First-principles data

1. amorphous Si3N4 with 4.3 NH2 and 4.3 NH per nm², bis(ethylcyclopentadienyl)ruthenium adsorbed on a full inhibitor layer of hexafluoroacetylacetone (enol) (bound by Hhfac + NH2* → C5HO2F6* + NH3; 1.7 per nm²), less one molecule per cell,, 1.16 nm² cell: rev-vdW-DF2//r²SCAN+rVV10 (remark: not checked against measurements; one patch of a glass that a learned potential made; the slab has a lower form) energy change on adsorption of the intact molecule (negative if bound) -1.08 eV
2. amorphous SiO₂ surface with an OH density of 4.1 nm⁻², 1-octanethiol adsorbed, 2.90 nm² cell: rev-vdW-DF2//r²SCAN+rVV10 (remark: not checked against measurements; one patch of a glass that a learned potential made; the slab has a lower form) energy change on adsorption of the intact molecule (negative if bound) -1.00 eV
3. bare Ru(0001), AlCl3 adsorbed on a full inhibitor layer of (dimethylamino)trimethylsilane (bound by SiMe3(NMe2) → SiC5H14N* + ½ H2; 1.9 per nm²), 1.57 nm² cell: rev-vdW-DF2//r²SCAN+rVV10 (remark: not checked against measurements; the inhibitors move aside, over an unknown barrier) energy change on adsorption of the intact molecule (negative if bound) -1.29 eV
4. W (110), bare, MoOCl4 adsorbed on a full inhibitor layer of (dimethylamino)trimethylsilane (bound by SiMe3(NMe2) → SiC5H14N* + ½ H2; 2.0 per nm²), 1.48 nm² cell: optB88-vdW//r²SCAN+rVV10 (remark: not checked against measurements; the inhibitors move aside, over an unknown barrier) energy change on adsorption of the intact molecule (negative if bound) -4.18 eV